Computed values

r2SCAN meta-GGA run on a-InGaZnO4 at a low density of 5.24 g/cm³, O atom (bonded to 2 In and 1 Ga; 3.67 Å from the defect) at an O vacancy holding one H (charge +1; as H on metal; the missing O was bonded to 2 Ga and 1 Zn; nearest metals Ga at 1.7 Å, Zn at 1.8 Å, Ga at 2.8 Å, Zn at 3.4 Å and Ga at 3.7 Å) (remark: such values missed their lab check; a learned potential made the glass; the structure isn't a minimum in HSE06; includes a lasting rearrangement of the glass) finished: quadrupole coupling C_Q of ¹⁷O = 4.96 MHz, field-gradient asymmetry η = 0.41